the Ba-La-Zn compound BaLa5Zn6 in Cmmm, orthorhombic was studied in r2SCAN meta-GGA, where its ρλ along the worst axis equals 18.9 ×10⁻¹⁶ Ω m² and its current spin polarization equals 2 %. epsilon-Bi2O3 was studied in r2SCAN meta-GGA, where its average net Bader charge per Bi atom equals 1.85 e and its average net Bader charge per O atom equals -1.23 e.